compound	symmetry	case	method	remark	result
MgGa2Te4	I-4	Bi substituting for Mg, 1 in 5	TM	doubtful: it includes the strain energy of another functional's geometry	substitution energy E$_{sub}$ 2.8 eV
Pt$_{12}$Ni$_{3}$Cu	P4/mmm	-	OFR2	-	average DOS within approximately ±0.4 eV of the Fermi level 1.265 states/eV per atom; DOS spin polarization near E$_{F}$ -26.05 %; largest on-site spin moment 0.737 μ_B
LiYbCu$_{2}$P$_{2}$	P-3m1	neutral Yb vacancy defect, 24-atom cell	r²SCAN	-	average outward movement of the atoms coordinating the defect site -0.040 Å; largest displacement magnitude among host-lattice atoms 0.307 Å
Sr$_{5}$S$_{4}$Se	C2/m	P incorporated on the S sublattice (site 2 of 2), 1 in 12	HSE	-	calculated widest gap in the density of states around E$_{F}$ 1.566 eV; calculated gap between the highest occupied and lowest unoccupied levels 1.285 eV; total spin moment per cell 1 μ_B
Mo$_{2}$Mn$_{3}$Fe	R-3m	-	MS2	-	DOS spin polarization near E$_{F}$ -4.30 %; largest on-site spin moment 2.169 μ_B
Al$_{5}$NAs$_{4}$	Cm	neutral Al vacancy defect (site 1 of 5), 30-atom cell	HSE	doubtful: the moment doesn't fit the electron count, so bands are partly filled on this k-mesh	calculated widest gap in the density of states around E$_{F}$ 0.341 eV; calculated gap between the highest occupied and lowest unoccupied levels 0.000 eV; total spin moment per cell 1.5 μ_B; largest on-site spin moment 0.345 μ_B
radium tin fluoride RaSnF₆	R3̄	neutral interstitial Li atom, 24 atoms per supercell	r²SCAN	doubtful: the cell isn't fully relaxed	total spin moment per cell 1 μ_B; largest on-site spin moment 0.241 μ_B
Ti3NbGe5Si3	P2	Zn substituting for Ge (next to 4 Ge, 1 Nb, 5 Si and 4 Ti), 1 in 15	optB88-vdW	-	average DOS within approximately ±0.4 eV of the Fermi level 0.368 states/eV per atom
InSiTe$_{3}$	P-31m	isolated sheet, 1 layer	HSE06+D3	-	cleavage energy 0.2 J m-2
CeTeCl	-	(001)-oriented film, about 8 Å thick, with O for the outermost Te	GGA-PBEsol	-	work function Φ 3.7 eV
BaTa4O6	P4/mmm	K substituting for Ba, 1 in 4	r²SCAN+rVV10+SOC	-	average DOS within approximately ±0.4 eV of the Fermi level 0.181 states/eV per atom
InGa$_{5}$Te$_{3}$Se$_{3}$	Cm	-	rVV10	-	volume 29 Å³/atom
Ta$_{4}$W$_{3}$	Cm	(010) slab, 8.0 Å film	r²SCAN	-	specific surface energy 3.5 J m-2
Ag₂CuTaTe₄	P-42m, no. 111	-	GGA-PBEsol	-	bulk modulus K 26 GPa
rock-salt SnSe	Fm-3m	-	HISS	-	calculated gap between the highest occupied and lowest unoccupied levels 0.113 eV
La4Ni3O8	I4/mmm	-	vdW-DF	-	average DOS within approximately ±0.4 eV of the Fermi level 0.328 states/eV per atom
TiB	Pnma	O incorporated on the B sublattice, 1 in 16	HSE	-	average DOS within approximately ±0.4 eV of the Fermi level 0.332 states/eV per atom
RuPd$_{3}$SiGe$_{3}$	Pm	-	revTPSS	-	average DOS within approximately ±0.4 eV of the Fermi level 0.317 states/eV per atom
YbFe4Ge2	P42/mnm	(100) surface, 3.5 Å film	GGA-PBEsol	-	specific surface energy 1.9 J m-2
Mg$_{2}$LaPd$_{2}$	I4/mmm	(100) slab, 8.2 Å film	HSE	-	work function Φ 3.5 eV
V$_{5}$Mo$_{4}$	I4/mmm	(110) slab, 6.4 Å film	optPBE-vdW	doubtful: it includes the strain energy of another functional's geometry	specific surface energy 2.8 J m-2
CmCl$_{3}$	P6$_{3}$/m	-	HSE12	-	magnetic moment 1.8 μ_B/atom
Zr$_{10}$Ga$_{6}$C	P-31m	neutral Zr vacancy defect (site 1 of 3), 34-atom cell	HSE	-	average DOS within approximately ±0.4 eV of the Fermi level 0.596 states/eV per atom
Mg$_{2}$LaAs$_{2}$	-	(10-11)-oriented film, about 10 Å thick (on the ordered crystal's own axes), with P for the outermost As	HISS	-	work function Φ 4.4 eV